First-principles data

Compound, Space group, Case, Functional, "E_f of a 5 nm particle (ML-relaxed slabs, no DFT relaxation) [eV atom⁻¹]"
Ba2MnGe2O7, P-421m, face: (0 0 1), "r²SCAN, with faces that PET-OMat relaxed and DFT didn't", -2.326